First-principles data

At the r2SCAN+rVV10 level, AgAl2SbSe2 (I-4m2) shows a bulk modulus of 59 GPa.

According to DFT-r2SCAN, V2GaSn (F-43m) has a largest atomic moment of 2.20 μB, a magnetisation of 0.18 T, a size of the spin polarisation at Fermi level of 7 % and a lead of parallel spins over the best other order of -122 meV per magnetic atom.

At the r2SCAN+rVV10 level, Bi2MoO5 (P21/c) shows a density of 8.41 g/cm³, an energy above competing phases of 71 meV/atom, a cohesive energy of 4.82 eV/atom and a states at Fermi level of 0.15 per eV per atom.

According to r2SCAN+U, SrLaMnSbO6 (Pc) has a largest atomic moment of 4.21 μB, a magnetisation of 0.00 T and a lead of parallel spins over the best other order of -14 meV per magnetic atom.

At the DFT-r2SCAN level, CaC2(1-11) (P-1) shows a surface energy of 0.6 J/m².

At the r2SCAN+rVV10 level, LaNbS4 (P-1) (remark: the magnetic order is undecided) shows a net moment of 0.0 μB per atom.

At the DFT-r2SCAN level, Ba2CuTaTe5 (Pm) (remark: the magnetic order is undecided) shows a largest atomic moment of 0.30 μB, a magnetisation of 0.00 T, a size of the spin polarisation at Fermi level of 0.00 % and a lead of parallel spins over the best other order of -2 meV per magnetic atom.

According to DFT-r2SCAN, GeTaN3 (I-4m2) has a volume of 11 Å³ per atom.

At the DFT-r2SCAN level, Ta2Fe4AlSi (P4/mmm) shows a density of 10.56 g/cm³, an energy above competing phases of 67 meV/atom, a cohesive energy of 5.64 eV/atom and a states at Fermi level of 0.32 per eV per atom.

At the DFT-r2SCAN level, Sc6Ir16Si7 (Fm-3m) shows a volume of 15 Å³ per atom.

At the r2SCANh level, LiRhS2 (P3m1) shows a volume of 17 Å³ per atom.

At the HSE06 fit to orders level, CrTiO4 (Cc) (transition: Curie) shows a mean-field Curie temperature by the fit to orders in HSE06 of 160 K, a Curie-Weiss temperature by the fit to orders in HSE06 of 160 K, a magnon bandwidth by the fit to orders in HSE06 of 76 meV and a spin-wave stiffness by the fit to orders in HSE06 of 79 meV Å².

At the r2SCAN+DMFT at 600 K with a fixed double counting, paramagnetic level, FeIr8 (I4/mmm) shows a paramagnet's gap by DMFT of 0.0 eV, a mass enhancement by DMFT of 1.22, an electronic heat capacity coefficient γ by DMFT, per formula unit of 22.6 mJ/(mol K²), a largest instantaneous local moment along one axis by DMFT of 1.99 μB and a paramagnet's largest lasting local moment along one axis by DMFT of 0.72 μB.

According to r2SCAN+rVV10, NiMnS2 (R3m) has an energy of formation of -0.7 eV per atom.

At the DFT-r2SCAN level, NbGe6 (Cmcm) shows an energy of formation of 0.1 eV per atom.

In the lab, CaSO4 (Cmcm) shows a formation enthalpy of -1434.5 kJ/mol (298 K, anhydrous). At the DFT-r2SCAN level, CaSO4 (P213) shows an energy of formation of -2.3 eV per atom.